DFT results

Compound, Symmetry, System, Method, Remark, Result
In3Al4P2As5, "Cm, #8", "neutral point defect V_Al (site 1 of 4), supercell of 42 atoms", DFT-r2SCAN, "doubtful: the moment doesn't fit the electron count, so bands are partly filled on this k-mesh", total magnetization of the cell 0.730 Bohr magnetons; largest atomic spin magnetic moment 0.171 Bohr magnetons
ZrS3, "P21/m, #11", "point defect La_Zr, site fraction 1/8", DD-RSH-CAM, "doubtful: the k-mesh, or the interpolation on it, may be too coarse", theoretical energy separation between the highest filled and lowest empty states 0.430 eV
CrN, "I4/m, #87", "(101) surface, thickness t = 8.5 Å", DFT (LDA), doubtful: it includes the strain energy of another functional's geometry, surface energy 1.9 J/m²
BaSr3Po4, "Pm-3m, #221", -, DFT-HSE06, -, crystallographic density D_x 6.160 g cm⁻³; mean NN distance 3.466 Å; unit-cell parameter a 6.933 Å; average bond length from Ba to its 6 closest atoms 3.466 Å; average bond length from Sr to its 6 closest atoms 3.466 Å
LaRh2Si2N, "I4/mmm, #139", "(100) surface, thickness t = 4.0 Å", DFT-PBEsol, -, surface energy 1.8 J/m²
ZrNbFe4, F-43m, -, PET-OMat-S (machine-learned potential), -, volume 14 Å3/atom
MgBeZn2Te4, "P3m1, #156", "(11-20) surface, thickness t = 10.6 Å", HISS, -, ionization energy 6.1 eV
Ag4TeO5, I4/m, -, DFT-PBEsol, -, N(E) within ~0.2 eV of E_F 0.255 states/eV per atom; VRH shear modulus G 37.87 GPa; aggregate Young's modulus Y (VRH) 100.2 GPa; c11 126.7 GPa; c12 57.18 GPa; c13 71.74 GPa